DFT results

| Formula | Symmetry | Case | Functional | Result |
|---|---|---|---|---|
| NaAlTe2 | I4/mcm | -1.5% biaxial strain in the (001) plane | PBEsol | electron effective mass 0.28 electron masses |
| HfNbTi<sub>2</sub>O<sub>8</sub> | Cmm2 | +4.5% shear deformation between [100] and [001] | PBEsol | mean distance to the nearest neighbour 1.973 Å; shortest distance from Hf to its first shell of neighbours 2.042 Å; longest distance from Hf to its first shell of neighbours 2.092 Å |
| InAlO<sub>3</sub> | P6<sub>3</sub>/mmc | pressurized to 6 GPa | LDA | calculated band gap 2.71 eV |
| Sc<sub>2</sub>RuFeO<sub>6</sub> | R3 | - | vdW-DF-cx | density of states within about 0.2 eV of the Fermi level 0.570 states/eV per atom; spin polarisation near the Fermi level 38.82 %; largest spin moment on one atom 3.626 μB |